Calculated properties

[r2SCAN meta-GGA] Cd3BeZnSeTe4 (C222): harmonic average of the effective mass of holes over crystal directions = 0.260 m0
[PET-OMat-S (machine-learned potential)] YInN₂ (P4/mmm): stiffness matrix element C44 = 98.87 GPa
[PET-OMat-S (machine-learned potential)] zinc-blende SiSn, uniaxial strain ε = +2% along [111]: E(ε) − E(0) = 3.419 meV/atom, uniaxial stress σ (positive in tension) = 1.970 GPa
[DFT (PBEsol)] Ga2AlBP4 (Pm): a = 6.100 angstrom, unit-cell edge length b = 3.654 angstrom, lattice constant c = 6.396 angstrom, ρ = 3.508 g/cc, average distance from each atom to its closest neighbor = 2.168 angstrom, lattice angle β of the conventional cell = 90.15 °
[DFT (PBEsol)] In₄Al₂P₅Sb (Cm): formation energy per atom = -0.2 eV/atom
[DFT-LDA] NaPt₂ (Fd3̄m), lattice parameters set to NaAg₂ values (remark: doubtful): DOS within ~0.2 eV of E_F = 0.534 states/eV per atom
[PW91] thallium lead iodide (Pm3̄m), external pressure of 6 GPa: harmonic average of the effective mass of holes over crystal directions = 0.023 m0
[DFT (PBEsol)] molybdenum diselenide, sheet, ε_biax = +1% in plane: conduction band minimum below the vacuum level = 3.9 eV